Calculated properties

## atomic F adsorbed on GaN(0001), with NH2 on three in four of the top Ga atoms and NH3 on the rest, coverage 0.95 per nm²
r²SCAN+rVV10 results
remark: the slab has an unscreened polarization field; at best metastable, as a reacted form is lower in r2SCAN+rVV10
Bader charge on the adsorbate (net, positive for electron loss): -0.80 e
adsorption-induced change in vacuum level, ΔE_vac: 0.78 eV
size of the Hirshfeld-partitioned spin moment on the adsorbed species: 0.01 μB

## SiH2 adsorbed on bare C54-TiSi2(001), coverage 0.64 per nm², intact
r²SCAN+rVV10 results
remark: the thin slab distorts; the surface is metastable, as it has a lower form; some Bader basins are ill defined
Bader charge on the adsorbate (net, positive for electron loss): -0.51 e

## Cl2 adsorbed on bare α-Al2O3(0001), coverage 0.73 per nm², intact
r²SCAN+rVV10 results
remark: at best metastable, as a reacted form is lower in r2SCAN+rVV10
Bader charge on the adsorbate (net, positive for electron loss): -0.17 e
adsorption-induced change in vacuum level, ΔE_vac: 0.01 eV

## Al(CH3)Cp adsorbed on Al-terminated RuAl(100)
rev-vdW-DF2 results
Bader charge on the adsorbate (net): -1.08 e
adsorption-induced work function shift Δφ for a surface area of 1.07 nm² per adsorbate: 0.06 eV
highest harmonic wavenumber of the adsorbate: 3072 1/cm